First-principles data

Ru2C (space group Pnnm) / r²SCAN+rVV10 / V/N: 11 Å^3/atom